Simulation summary

We ran HSEsol on the (11-20) surface of Ga5N2PAs2 in R3m (7.3 Å film) (remark: doubtful: it includes the strain energy of another functional's geometry) and found that its surface energy γ is 0.35 J m-2.
When Cl substituting for I (site 3 of 3) in Ti2BrI5 in Amm2 (1 in 20) is calculated with r2SCAN+D3(BJ), the unit-cell edge length a is 6.576 Å, the cell length b is 12.35 Å, the c is 6.989 Å, the average bond length at the dopant site (2 nearest neighbors) is 2.436 Å and the relative change in volume per atom is -0.760 %.
We ran DFT-HSE06 on a neutral La-on-Sb antisite in LaNa2SbTe4 in P2/m (32-atom cell) and found that its calculated width of the largest electronic gap close to E_F is 1.871 eV and its calculated occupied-unoccupied gap is 1.871 eV.
We ran PET-OMat-S+D3(BJ) (machine-learned potential) on AlMgSbTe in Cm and found that its volume is 31.0 Å3/atom.